DFT results

crystal; symmetry; system; method; electron work function [eV]
orthorhombic Ag2NiSn(1 0 0); Pmn21; thickness t = 6.8 Å; r2SCAN meta-GGA; 4.6
CoPt; -; slab cut parallel to the (110) plane, ca. 11 Å thick, outermost platinum exchanged for palladium; DFT (PBE); 4.7
trigonal AuCoAs2(11-20); P-3m1; thickness t = 3.8 Å; DFT (PBE); 4.5
Ag; -; slab cut parallel to the (0001) plane, ~12 Å thick; DFT (PBE); 4.5